ordered YbNi2As1.5P0.5 [Amm2, No. 38] was studied in r2SCAN, where its volume per atom equals 15.4 A^3/atom.
Within PBEsol, the (010) surface of In2AlNP2 [Imm2] (3.9 Å film) is found to have a valence band maximum below the vacuum level of 4.52 eV.
Al2Ga4P5As [P1] was studied in r2SCAN, where its electron effective mass equals 0.41 m_0.
Within PET-OMat-S (machine-learned potential), a neutral Pb vacancy (V_Pb) (next to 3 S and 3 Te) in Pb3S2Te [P-1, No. 2] (24-atom supercell, elemental reference states) is found to have a ΔEf of 1.76 eV.
Within r2SCAN, AgSbSe3 [C2/m, No. 12] is found to have an a-axis length of 14.84 Å, a length of lattice vector b of 3.944 Å and a lattice constant c of 10.09 Å.
Al replacing Ge (Al_Ge) (site 3 of 3) in ordered Ge0.75Si0.25 [Pmc21, No. 26] (substituted fraction x = 1/24) was studied in MS2, where its computed largest Eg near the Fermi energy equals 0.388 eV and its computed energy separation between the highest filled and lowest empty states equals 0.000 eV.
Within LAK, RhIr3Hf4As4 [P-43m, No. 215] is found to have an E_form of -1.02 eV/atom.
Within r2SCAN, Ba5AgZn4 [P4/mmm] is found to have a DOS near EF (about ±0.2 eV) of 0.860 states/eV per atom.
A neutral Pd vacancy (next to 4 La and 8 Pd) in LaPd6Te2 [Cm] (36-atom cell, from the pure elements) was studied in PBEsol, where its ΔEf equals 1.26 eV.
In2ZnNiRh4 [P4/mmm, No. 123] was studied in BEEF-vdW, where its DOS near EF (about ±0.4 eV) equals 0.677 states/eV per atom, its spin polarisation near the Fermi level equals -39.00 % and its maximum local spin moment equals 0.907 μ_B.
Mo replacing Al (Mo_Al) in B8 AlP (substituted fraction x = 1/24) was studied in r2SCAN, where its energy of substitution equals 0.64 eV.
A neutral Sc-on-Mg antisite defect (Sc_Mg) in PtScMg [Pnma, No. 62] (24-atom supercell, elemental reference states) was studied in r2SCAN-L (remark: doubtful: it includes the strain energy of another functional's geometry), where its ΔEf equals -0.04 eV.
Y2SiSe [R-3m, No. 166] was studied in LDA (remark: doubtful: it includes the strain energy of another functional's geometry), where its E_form equals -1.42 eV/atom.
NiZrSi [P63mc, No. 186] was studied in SevenNet-l3i5 (machine-learned potential) (remark: doubtful: it relaxed to a cell whose proportions differ from the given one's by over 8%; without LO-TO splitting), where its maximum zone-center phonon frequency (no LO-TO splitting) equals 390 cm^-1.
Pt substituting for Au (next to 11 Au and 1 Ti) in TiAu8 [I4/mmm] (1 in 24) was studied in PBEsol, where its energy of substitution equals -0.19 eV.
Experimentally, ZrSe2 (phase not stated) has a band gap of 1.2 eV (single crystal, 298 K, indirect, E perpendicular to c, optical transmission). ZrSe2 [Pca21, No. 29] was studied in PBEsol, where its computed energy gap equals 0.46 eV.
Within TM, VTi3C2N2 [P4/mmm, No. 123] is found to have a DOS near EF (about ±0.4 eV) of 0.434 states/eV per atom.
a (10-10)-oriented NbTa2 surface [P-3m1, No. 164] (16.1-Å-thick slab) was studied in LDA (VWN), where its DOS near EF (about ±0.2 eV) equals 1.420 states/eV per atom.
a (101)-oriented Al4FeMn surface [P4/mmm, No. 123] (11.3-Å-thick slab) was studied in PBEsol (remark: doubtful), where its net magnetic moment μ equals 0.18 μ_B/atom.
Within PBEsol, a neutral Al vacancy (V_Al) (next to 10 Al and 2 Ti) in Al6Ti [C2/m, No. 12] (supercell of 56 atoms) is found to have a DOS near EF (about ±0.4 eV) of 0.648 states/eV per atom.
Within PET-OMAD-S (machine-learned potential), Ag2YBa [P4/mmm, No. 123] is found to have a compression modulus of 41 GPa.
Within BLYP, a (100)-oriented ordered PbS0.2Se0.6Te0.2 surface [I4mm, No. 107] (4.3-Å-thick slab) (remark: doubtful: it includes the strain energy of another functional's geometry) is found to have a surface energy of 0.05 J/m2.
Within r2SCAN, a neutral Ga vacancy (V_Ga) in ordered Sc0.5Ga0.5N [C2/m, No. 12] (32-atom supercell, elemental reference states) is found to have a ΔEf of 5.51 eV.
a (010)-oriented ordered Cs0.5Rb0.5InO surface [Cm, No. 8] (5.3-Å-thick slab) was studied in HSE03+SOC (remark: doubtful: the cells may differ in a second way, such as a distortion that only some of them made, so their differences needn't come from the stated change), where its valence band maximum below the vacuum level equals 2.97 eV.
Within r2SCAN+SOC, SnPd6La2 [P-3m1, No. 164] is found to have a volume per atom of 20.0 A^3/atom.
Within r2SCAN, a (11-20)-oriented VNb2TaN4 surface [P3m1, No. 156] (7.2-Å-thick slab) (remark: doubtful) is found to have a surface energy of 2.98 J/m2.
PbMo3Nb3Si [R3, No. 146] was studied in HSE12, where its DOS near EF (about ±0.4 eV) equals 0.311 states/eV per atom.
Ba3Au2In7 [R-3m] was studied in PBEsol, where its elastic tensor component C33 equals 81.90 GPa, its elastic tensor component C44 equals 29.47 GPa and its Poisson's ratio (Hill) equals 0.270.
Within r2SCAN+rVV10, a (11-20)-oriented Nb3TiC2As2 surface [P3m1, No. 156] (4.9-Å-thick slab) (remark: doubtful: it includes the strain energy of another functional's geometry) is found to have a surface energy of 2.55 J/m2.
Within optB88-vdW, a neutral Sr-on-Pt antisite defect (Sr_Pt) (4-fold site) in PdPt3Sr2Si4 [P-4m2, No. 115] (supercell of 30 atoms) is found to have a DOS near EF (about ±0.4 eV) of 0.439 states/eV per atom.
Measurements on CuAlSe2 (I-42d) find a band gap of 2.71 eV (chalcopyrite). Within PBEsol0+SOC, chalcopyrite CuAlSe2 [I-42d] is found to have a computed largest Eg near the Fermi energy of 2.920 eV and a computed energy separation between the highest filled and lowest empty states of 2.920 eV.
Within r2SCAN, a neutral Zn vacancy (next to 4 Se) in Cd2Zn2SSe3 [Amm2] (32-atom cell, from the pure elements) is found to have a ΔEf of 3.74 eV.